DFT results

TiNbC2 (P2/m) | AM05 (remark: doubtful: it includes the strain energy of another functional's geometry) | formation energy: -0.78 eV atom⁻¹